First-principles data

crystal; system; functional; remark; shortest bond length Ir-Ir [Å]; longest bond length Ir-Ir [Å]; bond length Ir-Cl (to the adsorbate) [Å]
bare (111)-oriented iridium surface; "surface Ir atom (bonded to 9 Ir, and to Cl of the adsorbate; level with the adsorbate-free surface's top heavy atom; one of 4 alike) beside the adsorbed product of the step BCl3 → BCl2* + Cl*, adsorption density 0.98 nm⁻²"; r2SCAN+rVV10; the product may have lower forms; 2.64; 2.80; 2.48